Computed values

compound  case  theory  remark  result
amorphous Si-H-N-O (31 at.% H, 8 at.% N and 6 at.% O, balance Si, 1.809 g/cc)  -  r2SCAN+rVV10  a learned potential made the glass  Young's modulus 52.005 GPa; mean coordination 3.725; mean bond length 2.187 Å; formation energy -0.236 eV/atom; pressure -0.613 GPa
amorphous Ga₂O₃  Zr-for-Ga substitution (Zr_Ga), arithmetic mean over sites  DFT-HSE06  this method failed its lab check; a learned potential made the glass; only 2 of 6 sites gave a value  transition level above valence band (+1/-1) 4.18 eV; transition level below conduction band (+1/-1) -0.45 eV
amorphous Te-Ge-Se-S (27 at.% Ge, 27 at.% Se and 10 at.% S, balance Te)  -  DFT-r2SCAN  a learned potential made the glass  static dielectric constant 15.706
Mo-B-Al glass (34 at.% B and 20 at.% Al, balance Mo)  -  DFT-r2SCAN  a learned potential made the glass; not converged  thermopower at 300 K 1.6 μV/K
Ta-Cu-Ir-Pt glass (23 at.% Cu, 8 at.% Ir and 7 at.% Pt, balance Ta)  -  DFT-r2SCAN  a learned potential made the glass; some cells are partly ordered; this method failed its lab check  total thermal conductivity at 300 K 5.05 W/(m K); electronic thermal conductivity at 300 K 4.53 W/(m K); vibrational thermal conductivity at 300 K 0.52 W/(m K)
64.6TiO2–31.2HfO2–4.2Ta2O5 glass (mol%)  -  r2SCAN+rVV10  a learned potential made the glass; this method failed its lab check; its conductivities tend to be low  Allen-Feldman thermal conductivity (600 K) 1.13 W/(m K)
amorphous InGaZnO₄  Pt-for-In substitution (Pt_In), arithmetic mean over sites  DFT-HSE06  this method missed its lab check; a learned potential made the glass; only 2 of 6 sites gave a value  vertical level above valence band (charge -2 to -3) 3.80 eV; vertical level below conduction band (charge -2 to -3) -1.03 eV
amorphous In74Si26 oxide  -  r2SCAN+rVV10  a learned potential made the glass; this method failed its lab check; its conductivities tend to be low  Allen-Feldman thermal conductivity (600 K) 0.767 W/(m K)
amorphous In₂O₃  Al-for-In substitution (Al_In), arithmetic mean over sites  DFT-r2SCAN  the same calculation in HSE06 failed its lab check; a learned potential made the glass  transition level above valence band (+1/0) -0.07 eV
amorphous Hf₃₃.₉Mg₆.₅O₃₀.₄N₂₉.₂  -  r2SCAN+rVV10  a learned potential made the glass  density 9.33 g/cm³
Co-B-Sc glass (35 at.% B and 6 at.% Sc, balance Co)  -  DFT-r2SCAN  a learned potential made the glass  harmonic heat capacity (500 K) 0.553 J/(g K); harmonic heat capacity (600 K) 0.568 J/(g K)
amorphous Si-B-O (cation ratio Si:B = 95:5)  -  r2SCAN+rVV10  a learned potential made the glass  harmonic heat capacity (500 K) 0.977 J/(g K); harmonic heat capacity (600 K) 1.04 J/(g K)